First-principles data

formula, space group, case, functional, result
CsCl-type RhAl, -, -1.5% isotropic strain within the (001) plane, MACE-MPA-0 (machine-learned potential), E(ε) − E(0) 6.211 meV per atom; ⟨σ∥⟩ (tension positive) -4.890 GPa
Hf1 Sn1 Ti3 Zr3, No. 156, -, SOGGA, E_f -0.1 eV per atom
Cu1 P3 Si1 Sn1, No. 8, -, r2SCAN meta-GGA, ⟨d⟩ from the Sn site to its 4 NNs 2.530 Å
Mn3Si, Fm-3m, +1% uniaxial strain along [111], DFT-LDA, net magnetization 0.4 μ_B/atom